Ca2GaSr (#123) / PET-OMat-S (machine-learned potential) / ΔEf -0.22 eV/atom